Computed values

* C2H6Hg [P21/c]: rVV10 (remark: doubtful) hole effective mass (harmonic mean over directions) 2.469 m_e
* ordered Hg0.2Zn0.8Te [R3m], +2% uniaxial strain along [0001], other dimensions held: WC hole effective mass (harmonic mean over directions) 0.150 m_e
* MgBeZn4Se6 [P3m1]: SCAN+rVV10 hole effective mass (harmonic mean over directions) 0.382 m_e
* FrLiHgSe2 [I-4m2]: DFT-PBEsol hole effective mass (harmonic mean over directions) 0.295 m_e, G_VRH 15.01 GPa, Young's modulus (Voigt–Reuss–Hill average) 37.58 GPa, elastic stiffness c11 54.45 GPa, elastic stiffness c12 10.47 GPa
* C10H4Cl5NO2S [P-1]: PBEsol+D3(BJ) (remark: doubtful) hole effective mass (harmonic mean over directions) 4.879 m_e
* Zn3SeTe2 [C222], -1.5% biaxial strain in the (001) plane: DFT-r2SCAN hole effective mass (harmonic mean over directions) 0.317 m_e, strain energy 3.511 meV/atom, average in-plane stress (tensile positive) -1.556 GPa
* ZrSnS2Se2 [P-3m1]: r2SCAN+D3(BJ) hole effective mass (harmonic mean over directions) 0.363 m_e
* C14H8Fe2N6O4S4 [P-1], at 2 GPa: r2SCAN+D3(BJ) (remark: doubtful) hole effective mass (harmonic mean over directions) 2.672 m_e
* Na4Co7O16 [P21]: DFT-HSE06 (remark: doubtful) hole effective mass (harmonic mean over directions) 8.581 m_e
* ZrTeSe4 [C2/m]: v2-sregTM hole effective mass (harmonic mean over directions) 0.211 m_e
* copper zinc silicon sulfide (Cu2ZnSiS4) [Ama2]: DFT-r2SCAN hole effective mass (harmonic mean over directions) 0.603 m_e
* Ga2STe2 [Imm2], +1.5% biaxial strain in the (100) plane: HLE17 hole effective mass (harmonic mean over directions) 0.649 m_e